DFT results

Nb3Ru (Immm) / r2SCAN / ρ(300 K): 10.1 μΩ cm
Zn2Al (#164) / r2SCAN / ρ(300 K): 5.5 μΩ cm
Ti2W5 (R-3m) / r2SCAN / ρ(300 K): 12.9 μΩ cm
NiAuAl2 (#156) / PBEsol / ρ(300 K): 13.4 μΩ cm
Y2RhAgAl4 (#38) / PBEsol / ρ(300 K): 37.4 μΩ cm
BaRhSi2 (R-3m) / PBEsol / ρ(300 K): 51.3 μΩ cm
platinum digermanide (PtGe2) (#225) / PBEsol (remark: doubtful: two programs disagree under PBEsol) / ρ(300 K): 21.2 μΩ cm [lab value: PtGe2 (Pnnm): resistivity = 28.2 μΩ cm]
YLaSi2 (#26), cell parameters taken from CaLaSi2 / PBEsol / ρ(300 K): 49.0 μΩ cm
ScZrRuCu (#216) / r2SCAN / ρ(300 K): 19.3 μΩ cm
RuPdZnGa (#47) / r2SCAN / ρ(300 K): 6.6 μΩ cm
TiNi6Si4 (P-6m2) / r2SCAN / ρ(300 K): 52.3 μΩ cm
TaAu5 (#189) / r2SCAN / ρ(300 K): 15.8 μΩ cm
AgAl4Si (R-3m) / PBEsol / ρ(300 K): 16.0 μΩ cm
Ni2PdSn (#63) / PBEsol / ρ(300 K): 11.5 μΩ cm
TiNbGaC (#164) / r2SCAN / ρ(300 K): 31.8 μΩ cm
WRuAl (#107) / r2SCAN / ρ(300 K): 15.1 μΩ cm
ordered Hf0.75Zr0.25C (#123) / r2SCAN / ρ(300 K): 15.4 μΩ cm
C54 titanium disilicide, under uniaxial strain of +1.2% in the [001] direction / r2SCAN / ρ(300 K): 11.4 μΩ cm [lab value: unstrained TiSi2 (C54, Fddd): resistivity = 15 μΩ cm]
ZrRhPdAl (#119) / r2SCAN (remark: doubtful) / ρ(300 K): 56.3 μΩ cm
LaAgZnAl2 (#44) / r2SCAN / ρ(300 K): 19.6 μΩ cm
TiAgZnCd (#99), cell parameters taken from TiAgZnIn / r2SCAN / ρ(300 K): 21.4 μΩ cm
Sc6Sn2N (#164) / PBEsol / ρ(300 K): 63.3 μΩ cm
Y3GaN (Pm-3m), +1.6% uniaxial strain along [001], other dimensions held / PBEsol / ρ(300 K): 26.4 μΩ cm
CaRuRhP2 (#119) / PBEsol / ρ(300 K): 27.6 μΩ cm
Mo2RhAl9 (P312) / PBEsol / ρ(300 K): 46.2 μΩ cm
Sc3CuZn3Si2 (P-62m) / PBEsol / ρ(300 K): 24.7 μΩ cm
NiAs-type scandium monotelluride / r2SCAN / ρ(300 K): 43.7 μΩ cm
Y2Pt3Cu (#166), cell parameters taken from Y2Ru3Cu / PBEsol / ρ(300 K): 31.5 μΩ cm
BaTaRuAs2 (#119) / PBEsol / ρ(300 K): 89.4 μΩ cm
HfTiVSi6 (#8) / PBEsol / ρ(300 K): 30.5 μΩ cm
BaAuSiGe2 (#107) / PBEsol / ρ(300 K): 17.3 μΩ cm
Ta2Nb4CN2 (#5) / r2SCAN / ρ(300 K): 24.0 μΩ cm